Simulation summary

the aqueous cleavage of the Si-Si bond of Si(GeH3)2(OH)-SiH3 (a cluster model of SiGe) by HF2⁻, 3 further explicit waters, etchant at 1 mol/L, associative path by ωB97M-V/SMD//B3LYP-D4 (remark: this method missed its lab check) → relative electronic energy of the second intermediate (bond cleaved, new group at the center, separated reactants set to zero) 4.0 kJ mol⁻¹
germanium vacancy close to the interface between SiO2 and Si0.5Ge0.5(001) strained to the Si lattice constant, d = 6.4 Å into Si0.5Ge0.5, interface 1, 2 Ge + 2 Si neighbours bonded to the site, EF at VBM of Si0.5Ge0.5, Ge reference by r2SCAN (remark: one site in one model; the defect moves or rebonds away from this site; not checked against measurements) → E_form(q = -4) 5.24 eV
α-cristobalite SiO2(101) slab with single (Q3) silanols at a coverage of 4.9 nm⁻², Ta atom (bonded to 5 I, and to O of the surface) of intact adsorbed TaI5, adsorbate coverage of 0.61 per nm² by r2SCAN+rVV10 → min. Ta-I bond distance 2.63 Å, maximum bond distance r_max(Ta–I) 2.80 Å, r(Ta_ads–O_surf) 2.30 Å, height above the topmost non-hydrogen atom of the adsorbate-free surface 2.2 Å
single Zr atom adsorbed on Mo(100) by transition-state theory on PBEsol (remark: the same calculation in r2SCAN+rVV10 missed its lab check on barriers) → single-path hopping rate in the most favourable direction at 25 °C 0.064 s⁻¹, single-path hopping rate in the most favourable direction at 100 °C 36 s⁻¹, single-path hopping rate in the most favourable direction at 250 °C 48000 s⁻¹, single-path hopping rate in the most favourable direction at 400 °C 2.6e+06 s⁻¹
pristine monoclinic ZrO2(-111), Cl atom (bonded to Ti, and to Zr of the surface; one of 3 alike) of intact adsorbed TiCl4, adsorbate coverage of 0.75 per nm² by r2SCAN ΔSCF on r2SCAN+rVV10 geometries (remark: its lab check passed, but had no case like this) → EB(Cl 2p3/2) (adsorbate-free surface E_vac = 0, calibrated to one experimental line) 204.03 eV
hydroxylated hexagonal La2O3(0001), with 10.0 OH per nm², reaction O-H* + O-AlEt2* → (O)2AlEt* + C2H6 (later ligand exchange; following O-H* + AlEt3 → O-AlEt2* + C2H6; the grafted Al is bonded to one O and one OH of the surface), 1.20 nm² cell by RPBE//r2SCAN+rVV10 (remark: not checked against measurements; may be largely strain; other bonds change too) → reaction energy with products at infinite separation -1.56 eV, ΔE(ads. products), pre-desorption reaction energy -1.37 eV, ΔE_des of the gaseous product -0.19 eV
reaction Cu(Me-amd)* → Cu(CH3NC(CH3)NCH2)* + H* on Al-terminated θ-CuAl2(001) precovered with 16.4 H per nm², 1.46 nm² cell, Me-amd: N,N'-dimethylacetamidinate by rev-vdW-DF2 (remark: this method missed its lab check on clean surfaces' barriers; the barrier may be too high, as the path starts above the reactants' lowest state; the surface itself rearranges; the layer rearranges into a higher form than its reference, and a lower one may exist; the search may have missed a lower arrangement of the layer; may include a further rebuilding of the surface) → ETS relative to the gas-phase reactant -3.05 eV, ΔΔE_TS (covered − clean, each vs. gas phase) 0.69 eV
GaAs(110) fully covered by OH on the top Ga sites and H on the top As sites, one per site, reaction O-H* + InMe3 → O-InMe2* + CH4 (first ligand exchange), lateral cell area of 1.35 nm² by transition-state theory on RPBE//r2SCAN+rVV10 (remark: r2SCAN+rVV10 missed its lab check on barriers) → log₁₀ of the rate of crossing the barrier from the gas, per free site, in s⁻¹, at p = 1 Torr and T = 100 °C -10.5, log₁₀ of the rate of crossing the barrier from the gas, per free site, in s⁻¹, at p = 1 Torr and T = 200 °C -8.6, log₁₀ of the rate of crossing the barrier from the gas, per free site, in s⁻¹, at p = 1 Torr and T = 300 °C -7.3, log₁₀ of the rate of crossing the barrier from the gas, per free site, in s⁻¹, at p = 1 Torr and T = 400 °C -6.4
gas-phase dissociative ionization e⁻ + TiCl3(NMe2) → TiCl2(NMe2) + Cl⁺ + 2 e⁻ by CCSD(T)//ωB97X-D3(BJ) (remark: not checked against measurements; some of this molecule's thresholds have a large triples correction) → thermochemical threshold Eth(0 K) 17.18 eV
α-Ga2O3 in space group R-3c with Ti on 1.56% of its Ga sites, N(Ti) = 6.5×10²⁰ cm⁻³, neutral dopant array, unrelaxed cell (undoped r2SCAN lattice), site symmetry 1, SOC off by TASK on r2SCAN geometries (remark: not checked against measurements; another form is close in energy, and other methods may prefer it) → total moment μ_tot per dopant 1 μ_B, on-site magnetic moment of titanium 0.94 μ_B, magnetic moment on the neighbours of Ti -0.09 μ_B
outward diffusion of N at the Si-terminated C49-TiSi2(021) surface, axes a < c < b, the most weakly bound atom of an adsorbed layer of 4.9 N atoms/nm² (4 per cell), with the others left on the surface, from its most stable site up to 2.37 Å deep to that on the surface by r2SCAN+rVV10 on rescaled rev-vdW-DF2 geometries (remark: not checked against measurements; the real surface would probably be partly covered by its own adatoms) → energy barrier for the entire pathway, neglecting zero-point vibrational energy 0.73 eV
the reaction Ru(cyclo[CCHCHCHCH])(C2H5)(CO)2* → Ru(C2H5)(CO)2* + cyclo[CCHCHCHCH]* on Ru(10-11) by harmonic transition-state theory on RPBE//rev-vdW-DF2 → base-10 logarithm of the per-site reverse rate constant in s⁻¹ at 300 °C and unit coverages 8.2
rhombohedral Bi2Se3, Mo_Bi by r2SCAN+rVV10 → net atomic charge of Mo from Bader analysis, defect charge state +3 1.42 e, net atomic charge of Mo from Bader analysis, defect charge state +2 1.37 e, net atomic charge of Mo from Bader analysis, defect charge state +1 1.32 e, net atomic charge of Mo from Bader analysis, defect charge state 0 1.22 e
hydrogenated amorphous silicon (a-Si:H) containing 10% hydrogen (H12Si108 supercell), reaction Si-H + HBr → Si-Br + H2 of one molecule with one Si-H bond, attack on Si at one representative 1.5 Å bond, its nearest-neighbour distances being 1.50 Å to H and 2.33, 2.35 and 2.48 Å to Si, with the outgoing H attached to 1 Si by r2SCAN+rVV10 (remark: a learned potential made the glass; some cells of the glass have a lower form) → ZPE correction to the energy of the reactant complex (relative to the isolated molecule and pristine glass) 0.03 eV, ZPE of the transition state minus that of the free gas and the empty glass 0.02 eV, change in zero-point energy on reaction, from the free gas and the empty glass to the reacted glass and the free by-product -0.07 eV
amorphous GeO2, one Ar atom, at one cell's bottleneck, in a ring of 8 Ge and 8 O atoms, centred 2.09 Å from the nearest atom of the undisturbed glass, closest contact Ar to O 2.60 Å by transition-state theory on r2SCAN+rVV10 (remark: not checked against measurements; a learned potential made the glass; uncertain by an order of magnitude or more; a real film may be far more permeable) → log10 permeability coefficient (mol m⁻¹ s⁻¹ Pa⁻¹) for that cell at 25 °C, dilute gas -30.3, log10 permeability coefficient (mol m⁻¹ s⁻¹ Pa⁻¹) for that cell at 200 °C, dilute gas -24.3, log10 permeability coefficient (mol m⁻¹ s⁻¹ Pa⁻¹) for that cell at 400 °C, dilute gas -21.3
AlSb in F-43m, C on Sb's site at the Al core of the 30° Shockley partial, Burgers vector 1/6⟨112⟩, line along ⟨110⟩, glide plane (111), core structure: glide set, with its core atoms paired along the line, one defect per 17.5 Å of line by HSE06 on r2SCAN geometries (remark: not checked against measurements; includes the potential of a charged line, which depends on the cell) → (+1/-1) transition level above the bulk valence band maximum for the defect at the dislocation core 0.69 eV
normal Si-O bond in the near-interface region of SiO2 on the polar faces of Al0.25Ga0.75N, 1.4 Å into the amorphous SiO2 from interface 2, the N face, (000-1), of Al0.25Ga0.75N against SiO2, total charge 0, reaction: Si-O + H2 → Si-H + H-O by RPBE + transition-state theory with a kT/h prefactor (remark: one path at one site in one model; the bonds that change differ from those named; the reactants have a lower arrangement; not checked against measurements) → log10 of the forward rate constant (s⁻¹) from the ZPE-corrected barrier at 125 °C -27.4, log10 of the forward rate constant (s⁻¹) from the ZPE-corrected barrier at 400 °C -10.7
aqueous oxidation of the Si-Si bond of SiH2(NH2)-SiH3 (a cluster model of silicon-rich nitride) by HO2⁻, 3 more waters included explicitly, 1 mol dm⁻³ etchant, oxidation proceeds stepwise by DLPNO-CCSD(T)/CBS//B3LYP-D4 plus ωB97M-V/SMD solvation (remark: this method missed its lab check) → complexation free energy at 25 °C (reactant complex minus separated reactants) 15.7 kJ mol⁻¹, first transition-state free energy referenced to the reactants at infinite separation (silicon–oxygen bond formation, 25 °C) 34.5 kJ mol⁻¹, Gibbs free energy change from the isolated reactants to the first intermediate, in which the bond remains intact, at 25 °C 22.8 kJ mol⁻¹, Gibbs energy of the second transition state relative to the separated reactants, Si–O forms and Si–O breaks, 25 °C 43.7 kJ mol⁻¹, Gibbs free energy change from the separated reactants to the second intermediate, an adduct, at 25 °C 10.4 kJ mol⁻¹, Gibbs energy of the third transition state relative to the separated reactants (Si-O forms, Si-Si breaks and O-O breaks, 25 °C) 27.2 kJ/mol
reaction Sc(acac)3* → Sc(acac)2* + acac* on Al/Sc-terminated Al3Sc(111) precovered with 15.3 Al per nm², 2.03 nm² cell, acac: acetylacetonate by harmonic transition-state theory on RPBE//rev-vdW-DF2 (remark: the barrier may be far too high, as the path may not begin at the reactant's lowest pose; the surface itself rearranges; DFT didn't follow the whole path; may be too fast, as any rise to the separated fragments isn't counted) → reactive sticking coefficient at 300 °C (log10) -19.2
ordered Hf0.5Zr0.5O2 in Pc, Y_Zr-H_i, total magnetic moment 1 μB for q = -1 and 0 μB for q = -2, metastable configuration at q = -1 by r2SCAN (remark: one charge is never the lowest (negative U); from an extrapolated curve; such barriers missed their lab check, and real ones can be far lower) → classical electron capture barrier at charge -1 from the configuration coordinate diagram 0.02 eV
GaN, B_Ga-S_N, charge +1, Cs symmetry, local vibrational mode: the 4th highest of 8, mainly a stretch of S-B, in a phonon gap by r2SCAN (remark: its lab check passed, but had no case like this) → ¹¹B→¹⁰B isotope shift of the harmonic frequency for the defect's B atom 9.0 cm-1
an intermediate of the gas-phase ligand exchange ScBr3 + BCl3 → ScBr2Cl + BBrCl2, singlet, with both the old and the new bonds by PW6B95-D3(BJ)//ωB97X-D3(BJ) (remark: not checked against measurements) → relative enthalpy at 298 K (vs. separated reactants) -55.2 kJ mol⁻¹
single In atom adsorbed on the Cl-passivated Si(100)-2×1 surface with one Cl per dimer atom by transition-state theory on HSE06//r2SCAN+rVV10 with r2SCAN+rVV10's prefactor (remark: the same calculation in r2SCAN+rVV10 missed its lab check on barriers; may depend on the cell and k-mesh) → hopping rate per path in the second easiest direction at 25 °C 3.2e+06 s⁻¹, hopping rate per path in the second easiest direction at 100 °C 4e+07 s⁻¹, hopping rate per path in the second easiest direction at 250 °C 7.1e+08 s⁻¹, hopping rate per path in the second easiest direction at 400 °C 3.5e+09 s⁻¹
amorphous HfO2 surface at a coverage of 6.7 OH per nm², C atom (in C7H11HfN; bonded to 3 H and N; one of 2 alike) of the adsorbed product of the step O-H* + O-Hf(C5H5)(NMe2)2* → (O)2Hf(C5H5)(NMe2)* + HNMe2 (earlier: HfCp(NMe2)3 binds at O-H and loses NMe2 as HNMe2), adsorbate coverage of 0.84 per nm² by r2SCAN+rVV10 (remark: one small patch, and a learned potential made the glass; the product may have lower forms) → min. C-H bond distance 1.09 Å, maximum bond distance r_max(C–H) 1.10 Å, C–N bond length 1.47 Å, height above the topmost non-hydrogen atom of the adsorbate-free surface -0.2 Å